First-principles data

Crystal	Case	Method	Remark	Result
zinc atom replacing aluminum at the Σ3 [11̄0](112) symmetric tilt grain boundary in RuAl of CsCl type	one solute atom per 0.87 nm²	RPBE	not checked against measurements	solute segregation energy to the energetically preferred site from a substitutional site in bulk RuAl (negative if bound) -0.28 eV
Cl replacing Al at the coincidence interface between RuAl(110) and Ti(0001)	substituting on the most compressed Al site, one solute atom per 1.26 nm², matched at 10:18 surface cells, rotated by 5.3°, Ti strained by -2.2% and -4.2%	r²SCAN	not checked against measurements; an idealized interface, with no sites tried inside the Ti	segregation energy E_seg (zero: solute substituting in bulk RuAl, negative: bound) -0.21 eV
Al in place of Ru at the RuAl(110) / 3C-SiC(111) (Si-terminated) coincidence interface	one antisite atom per 1.64 nm², matched at 13:20 surface cells, rotated by 16.1°, SiC strained by 0.8% and -1.3%	PBEsol	not checked against measurements; an idealized interface, with no sites tried inside the SiC	solute segregation energy to the energetically preferred site from a substitutional site in bulk RuAl (negative if bound) -0.53 eV
S substituting for Ru at the coincidence interface of RuAl(110) with Ta-terminated WC-type TaN(0001)	one solute atom per 1.51 nm², matched at 6:10 surface cells, rotated by 24.7°, TaN strained by 1.6% and -0.5%	r²SCAN	not checked against measurements; an idealized interface, with no sites tried inside the TaN; the solute relaxes over 1 Å off that site	solute segregation energy to the energetically preferred site from a substitutional site in bulk RuAl (negative if bound) -1.39 eV
Cu on the Ru site at the coincidence interface between RuAl(110) and Ti-terminated TiN(111)	substituting for Ru 3.3 Å from the interface plane, one solute atom per 1.64 nm², matched at 13:21 surface cells, rotated by 11.3°, TiN strained by 1.7% and -1.2%	r²SCAN	not checked against measurements; an idealized interface, with no sites tried inside the TiN	segregation energy E_seg (zero: solute substituting in bulk RuAl, negative: bound) 0.05 eV
Cu substituting for Al at the metastable form of the coincidence interface of RuAl(110) with O-terminated α-quartz SiO2(0001)	one solute atom per 1.26 nm², matched at 10:6 surface cells, rotated by 0°, SiO2 strained by 1.1% and -1%	PBEsol	not checked against measurements; an idealized interface, with no sites tried inside the SiO2; the partner has distorted; the clean interface may be only metastable; the interface was relaxed in a higher electronic state	solute segregation energy to the energetically preferred site from a substitutional site in bulk RuAl (negative if bound) -0.50 eV